Calculated properties

* NbOF2 in C2, gap: HSE06, wavelength: 589, thickness: 500: r2SCAN with independent particles and HSE06's gap linear absorption coefficient at a wavelength of 589 nm 0.65 per μm, photovoltaic efficiency limit for an absorber thickness of 500 nm 18.0 %, electronic contribution to the relative permittivity at the independent-particle level 4.48
* BaCa3TiN4 in I41/a: r2SCAN with independent particles and HSE06's gap linear absorption coefficient at a wavelength of 589 nm 0.00 per μm
* Cs2Ge2S5 in #15: r2SCAN+rVV10 with independent particles and HSE06's gap linear absorption coefficient at a wavelength of 589 nm 0.00 per μm
* Hf2ON2 in Ibca: r2SCAN with independent particles and HSE06's gap linear absorption coefficient at a wavelength of 589 nm 0.00 per μm
* KInBr4 in #52: r2SCAN+rVV10 with independent particles and HSE06's gap linear absorption coefficient at a wavelength of 589 nm 0.00 per μm
* Ca5AsCl7 in #166: r2SCAN with independent particles and HSE06's gap linear absorption coefficient at a wavelength of 589 nm 0.00 per μm
* Cs2HfF6 in #164, gap: HSE06, wavelength: 589, thickness: 500: an independent-particle absorption spectrum (r2SCAN, shifted to HSE06's gap) (remark: on HSE06's gap) linear absorption coefficient at a wavelength of 589 nm 0.00 per μm, photovoltaic efficiency limit for an absorber thickness of 500 nm 0.0 %, refractive index at a wavelength of 589 nm 1.52, Δn(589 nm) 0.017, Abbe number 88.6
* Ba2CdSe3 in #62: r2SCAN with independent particles and HSE06's gap linear absorption coefficient at a wavelength of 589 nm 0.00 per μm
* CaThNb2O8 in C2: an independent-particle absorption spectrum (r2SCAN, shifted to HSE06's gap) linear absorption coefficient at a wavelength of 589 nm 0.00 per μm, Δn(589 nm) 0.104, calculated absorption onset relative to the band gap 0.20 eV
* OsOF4 in P212121: r2SCAN+rVV10 with independent particles and HSE06's gap linear absorption coefficient at a wavelength of 589 nm 0.00 per μm
* CsBr4Cl in #62: r2SCAN+rVV10 with independent particles and HSE06's gap linear absorption coefficient at a wavelength of 589 nm 0.00 per μm
* GaTeCl in Pnnm, gap: HSE06, wavelength: 589, thickness: 500: an independent-particle absorption spectrum (r2SCAN+rVV10, shifted to HSE06's gap) (remark: on HSE06's gap) linear absorption coefficient at a wavelength of 589 nm 0.00 per μm, photovoltaic efficiency limit for an absorber thickness of 500 nm 2.8 %, refractive index at a wavelength of 589 nm 2.60, Δn(589 nm) 0.381, Abbe number 10.2